compound	symmetry	observed	functional	formation energy [eV per atom]
indium(II) telluride-I	-	formation enthalpy = -17.2 kcal/mol, or -0.373 eV/atom (298 K)	r2SCAN	-0.39
ZnCoFe4O8	F-43m	-	HSE06	-1.70
VPt4	Cmmm	-	r2SCAN	-0.44
SrCu6As4	P-6m2	-	r2SCAN	-0.16
Mn2CoB2	Cmmm	-	r2SCAN	-0.37
Li2CuW2O8	P-1	-	HSE06	-1.99
NaBi	P4/mmm	formation enthalpy = -15.6 kcal/mol (298 K)	r2SCAN	-0.39
LaGaSe2	Pm	-	r²SCAN+rVV10	-1.61